- Bi3SbSe3Te3, I substituting for Se (next to 3 Bi) in a sheet, 1 in 6: r²SCAN (remark: doubtful) net spin moment of the cell 0.333 μB, largest spin moment on one atom 0.028 μB
- Zr3Si3N8 in R3, Vac(N)⁰ defect (next to 1 Si), cell size N_atoms = 28: GGA-PBEsol net spin moment of the cell 1 μB, largest spin moment on one atom 0.217 μB
- ZrLi2TeO6 in R3, vanadium dopant on a Te site, 1 of 4 replaced: r²SCAN net spin moment of the cell 0.999 μB, largest spin moment on one atom 0.223 μB
- α-quartz GeO2 in P3221, neutral Ge vacancy, 27-atom cell: r²SCAN net spin moment of the cell 4 μB, largest spin moment on one atom 0.887 μB
- hexagonal indium nitride, C(N) defect, dopant: C, 25%: PBE0 (remark: doubtful) net spin moment of the cell 0.280 μB, largest spin moment on one atom 0.132 μB
- wurtzite aluminum nitride in P63mc, Vac(N)⁰ defect, cell size N_atoms = 48: GGA-PBEsol net spin moment of the cell 0.999 μB, largest spin moment on one atom 0.086 μB
- Al3GaZn2O8 in R-3m, Ga(Zn)⁰ defect, cell size N_atoms = 28: GGA-PBEsol (remark: doubtful) net spin moment of the cell 0.090 μB, largest spin moment on one atom 0.025 μB
- hafnium germanate in I41/a, Vac(Ge)⁰ defect, cell size N_atoms = 24: GGA-PBE net spin moment of the cell 4 μB, largest spin moment on one atom 0.647 μB
- HfZr2TiO8 in I-4, neutral Ti vacancy, 48-atom cell: DFT-LDA net spin moment of the cell 3.999 μB, largest spin moment on one atom 0.463 μB
- AlBN2 in P3m1, neutral N vacancy (next to 1 B), 36-atom cell: DFT-LDA net spin moment of the cell 1 μB, largest spin moment on one atom 0.231 μB
- K2BrCl in P4/mmm, Vac(Cl)⁰ defect, cell size N_atoms = 32: GGA-PBEsol net spin moment of the cell 1 μB, largest spin moment on one atom 0.015 μB
- Al2Ga2SbAs3 in P-4m2, Si(Sb) defect, 1 of 4 replaced: DFT-LDA (remark: doubtful) net spin moment of the cell 0.256 μB, largest spin moment on one atom 0.116 μB